Mo3S4Te2 (space group No. 8), ultrathin sheet, 1-layer-thick film
functional: PBE+D3(BJ)
remark: doubtful
ionization potential: 4.81 eV

AsB6N3P2 (space group No. 157)
functional: MACE-MPA-0 (machine-learned potential)
shear modulus (Hill average): 91.81 GPa
Young's modulus (Hill average): 238.9 GPa
highest zone-centre vibration of the computed cell: 789.8 cm⁻¹
energy of mixing from B2NP and B2NAs in the P3m1 structure: -1.297 meV/atom
Poisson's ratio (Hill average): 0.301
Vickers hardness (empirical estimate): 13.86 GPa